DFT results

[r2SCAN meta-GGA] BaGa2TiO6 (C2/c): net magnetic moment μ = 0.00 μ_B/atom